First-principles data

Crystal & Space group & Functional & Remark & Formation energy per atom [eV atom⁻¹] \\
\hline
tetragonal Ga2 Mg1 Te4 & I$\bar{4}$2m & HSE06 & - & -0.59 \\
InSb2Se & P-1 & OFR2 & doubtful: it includes the strain energy of another functional's geometry & -0.22 \\
tetragonal Ag1 Al1 Se2 & P4$_2$/m & HSE06 & - & -0.73 \\
tetragonal ordered Mg$_{0.2}$Hg$_{0.4}$Zn$_{0.4}$Se & I$\bar{4}$m2 & MACE-MPA-0 (machine-learned potential) & - & -0.61 \\